Computed values

We ran r²SCAN+rVV10 on a free-standing (111) film of 6 cation layers cut from monoclinic (P21/c) HfO2 (bare, doped with 2 La for Hf and 1 O vacancy per 49 Å² cell, dopants in the outermost cation layer) (remark: not checked against measurements) and found that its ⟨ECoN⟩ of La is 5.8, its ⟨d_bond⟩ of La is 2.421 Å, its average q_Bader(La) is 2.17 e, its closest La···La contact distance is 3.87 Å, its d_min(La–V_O) is 2.05 Å and its average bond vector change in regions remote from the dopants is 0.01 Å.